Computed values

- cubic InAl₃P₄ in P-43m, cubic, Ba atom occupying an Al lattice site, an ordered alloy: DD-RSH-CAM minimum Ba–P interatomic distance in charge state +2 2.97 angstrom, off-center distance of the Ba dopant, charge state +2 0.81 angstrom, minimum Ba–P interatomic distance in charge state +1 2.90 angstrom, off-center distance of the Ba dopant, charge state +1 0.81 angstrom, minimum Ba–P interatomic distance in charge state 0 2.88 angstrom, off-center distance of the Ba dopant, charge state 0 0.75 angstrom